Simulation summary

Task: estimate the ωB97X-D3(BJ) result for the gas-phase ligand exchange Ti(N(CH3)2)2Cl2 + Si2H6 → TiH(N(CH3)2)Cl2 + CH3N(CH3)SiH2SiH3.
Answer: Ti–H internuclear separation for the new bond in the first-listed product 1.67 Å, first-product Mayer bond order for the newly created Ti–H bond 0.95, first product's Hirshfeld charge on titanium 0.43 e, length of the new silicon–nitrogen bond in the second reaction product 1.72 Å, Mayer's bond order for the new silicon-nitrogen bond in the second-listed product 1.12 and Hirshfeld charge q(Si) at the reaction site of product 2 0.26 e

Task: estimate the ωB97X-D3(BJ) result for the vapor-phase conversion of TiHBr3 and AlH3 into TiH2Br2 and AlH2Br by exchange of ligands.
Answer: Ti–H internuclear separation for the new bond in the first-listed product 1.67 Å, first-product Mayer bond order for the newly created Ti–H bond 0.97, first product's Hirshfeld charge on titanium 0.41 e, length of the new aluminum–bromine bond in the second reaction product 2.25 Å, Mayer's bond order for the new aluminum-bromine bond in the second-listed product 1.18 and partial atomic charge of aluminum in the second product (Hirshfeld method) 0.49 e